{"formula": "MgScZn3", "sg": "Cmcm", "case": "(001) surface, 6.5 Å film", "xc": "HSE06", "remark": "doubtful", "D(E) averaged from about 0.2 eV below to about 0.2 eV above EF [states/eV per atom]": 0.509}
{"formula": "CaPdNiP2", "case": "(100) film, about 8 Å thick, with La for the outermost Ca", "xc": "HSE06", "D(E) averaged from about 0.2 eV below to about 0.2 eV above EF [states/eV per atom]": 0.234}
{"formula": "NbCo2Ni intermetallic", "sg": "R-3m", "case": "(0001)-oriented surface, slab thickness = 6.2 Å", "xc": "PBEsol", "D(E) averaged from about 0.2 eV below to about 0.2 eV above EF [states/eV per atom]": 1.114, "spin polarization around the Fermi energy [%]": -61.08, "largest on-site spin moment [Bohr magnetons]": 0.832}
{"formula": "NbPd intermetallic", "sg": "P4/mmm", "case": "(110)-oriented surface, slab thickness = 11.8 Å", "xc": "BLYP", "D(E) averaged from about 0.2 eV below to about 0.2 eV above EF [states/eV per atom]": 0.912}
{"formula": "Hf2V3Fe", "sg": "P63/mmc", "case": "(10-10) surface, 13.3 Å film", "xc": "PBEsol", "D(E) averaged from about 0.2 eV below to about 0.2 eV above EF [states/eV per atom]": 1.042}
{"formula": "ZrNb2N (zirconium niobium nitride)", "sg": "P4/nmm", "case": "(101)-oriented surface, slab thickness = 9.4 Å", "xc": "PBEsol", "D(E) averaged from about 0.2 eV below to about 0.2 eV above EF [states/eV per atom]": 0.844}
{"formula": "Mo", "sg": "Pm-3n", "case": "(001)-oriented surface, slab thickness = 10.6 Å", "xc": "r2SCAN+SOC", "D(E) averaged from about 0.2 eV below to about 0.2 eV above EF [states/eV per atom]": 0.813}
{"formula": "ZrAu", "sg": "P4/nmm", "case": "(001) surface, 12.6 Å film", "xc": "PBEsol", "D(E) averaged from about 0.2 eV below to about 0.2 eV above EF [states/eV per atom]": 0.754}
{"formula": "Sc5SeS5", "sg": "P-1", "case": "(010)-oriented surface, slab thickness = 5.5 Å", "xc": "PBEsol", "D(E) averaged from about 0.2 eV below to about 0.2 eV above EF [states/eV per atom]": 0.360}
{"formula": "YPdBi2 intermetallic", "sg": "P4/nmm", "xc": "BLYP", "D(E) averaged from about 0.2 eV below to about 0.2 eV above EF [states/eV per atom]": 0.565}
{"formula": "CoIn6Bi2 intermetallic", "sg": "P-62m", "xc": "r2SCAN+rVV10", "D(E) averaged from about 0.2 eV below to about 0.2 eV above EF [states/eV per atom]": 0.551}
{"formula": "Zr2Co2Al intermetallic", "sg": "Immm", "case": "(010)-oriented surface, slab thickness = 7.8 Å", "xc": "PBEsol", "D(E) averaged from about 0.2 eV below to about 0.2 eV above EF [states/eV per atom]": 0.724}